First-principles data

Task: estimate the ωB97X-D3(BJ) result for the gas-phase ligand exchange Sc(N(CH3)2)3 + Al(CH3)3 → Sc(N(CH3)2)2(CH3) + Al(N(CH3)2)(CH3)2.
Answer: length of the reacting Sc–N bond in the first reactant 2.00 angstrom, Mayer bond order of the first reactant's reacting scandium–nitrogen bond 0.88, first reactant's Hirshfeld charge on scandium 0.68 e, internuclear distance of the reacting Al–C bond in the second reactant 1.96 angstrom, Mayer bond index for the Al-C bond that reacts in the second reactant 1.05 and q(Al) (Hirshfeld, second reactant) 0.59 e